We ran DD-RSH-CAM on an O vacancy (VO) in Ba2Al2O5 (barium aluminum oxide) in Imma, #74 (remark: further charges may be stable; The perfect crystal gains by a distortion that a defect or a carrier set off in another calculation, so it is probably unstable at 0 K, and these numbers are for the undistorted form; From another starting structure this defect rearranged the whole cell, so a lower form exists, its energies are upper limits, and its levels may be wrong) and found that its (2+/+) CTL above the VBM is 2.82 eV, its (2+/+) CTL below the CBM is 2.78 eV, its (+/0) CTL above the VBM is 3.25 eV and its (+/0) CTL below the CBM is 2.35 eV.

We ran DFT-HSE06 on interstitial H in SrSnF6 in Fm-3m (remark: further charges may be stable) and found that its (+/-) CTL above the VBM is 6.09 eV and its (+/-) CTL below the CBM is 2.00 eV.

When a Sb vacancy (VSb) in CdSnSbP in Cc, #9 is calculated with r2SCAN+rVV10 with HSE06 band edges (remark: further charges may be stable), the (0/-) CTL above the VBM is 0.17 eV and the (0/-) CTL below the CBM is 0.41 eV.

We ran DFT-HSE06 on a Mg atom occupying a Cu lattice site (MgCu) in Cu3PSe3S in Cm, #8 (Wyckoff position 2a (0, 0, 0)) (remark: further charges may be stable) and found that its (+/0) CTL above the VBM is 1.09 eV and its (+/0) CTL below the CBM is 0.03 eV.

We ran DFT-r2SCAN on the Cl-C pair (ClO–CO) in beta-gallium(III) oxide in C2/m, #12 (remark: C_O–Cl_O(+5) may not be converged; the host may rearrange around C_O–Cl_O(+5)) and found that its (5+/+) CTL above the VBM is 1.05 eV.

When the N self-interstitial (N_i) in La4N2Se3 in C2/c, #15 is calculated with r2SCAN+rVV10 with HSE06 band edges (remark: further charges may be stable), the (3+/+) CTL above the VBM is 0.81 eV, the (3+/+) CTL below the CBM is 1.57 eV, the (+/0) CTL above the VBM is 1.32 eV, the (+/0) CTL below the CBM is 1.06 eV, the (0/-) CTL above the VBM is 1.39 eV and the (0/-) CTL below the CBM is 0.99 eV.

We ran DFT-HSE06 on the Li-Li pair (LiGa–LiGa) in gallium nitride (remark: the host may rearrange around Li_Ga–Li_Ga(0); the host may rearrange around Li_Ga–Li_Ga(-1)) and found that its (0/-) CTL above the VBM is 1.30 eV and its (0/-) CTL below the CBM is 1.90 eV.

When Ta on the Mg site (TaMg) in magnesium tantalate in Pbcn, #60 is calculated with DFT-HSE06, the (3+/2+) CTL above the VBM is 4.22 eV, the (3+/2+) CTL below the CBM is 1.54 eV, the (2+/+) CTL above the VBM is 4.91 eV, the (2+/+) CTL below the CBM is 0.85 eV, the (+/2-) CTL above the VBM is 5.07 eV and the (+/2-) CTL below the CBM is 0.69 eV.

We ran DFT-HSE06 on a C atom occupying an O lattice site (CO) in 2H-silver cobalt oxide and found that its (0/-) CTL above the VBM is 1.23 eV, its (0/-) CTL below the CBM is 1.53 eV, its (-/2-) CTL above the VBM is 2.36 eV and its (-/2-) CTL below the CBM is 0.41 eV.

We ran DFT-HSE06 on a C atom occupying a Bi lattice site (CBi) in Sr2ZnBiP (strontium zinc bismuth phosphide) in P21/m, #11 and found that its (0/-) CTL above the VBM is 0.00 eV and its (0/-) CTL below the CBM is 0.84 eV.

We ran DFT-HSE06 on a F atom occupying a Se lattice site (FSe) in ordered CdTe0.75Se0.25 in P-43m, #215 and found that its (+/0) CTL above the VBM is 1.43 eV and its (+/0) CTL below the CBM is 0.01 eV.

We ran r2SCAN with HSE06 band edges on an O vacancy (VO) in strontium bismuth tantalate in Aea2, #41 (Wyckoff position 4a (0, 0, 0.49)) (remark: further charges may be stable; By its imaginary polar vibration the perfect crystal would distort at 0 K, and these numbers are for the undistorted form) and found that its (2+/+) CTL above the VBM is 3.69 eV, its (2+/+) CTL below the CBM is 0.01 eV, its (+/0) CTL above the VBM is 3.70 eV and its (+/0) CTL below the CBM is 0.00 eV.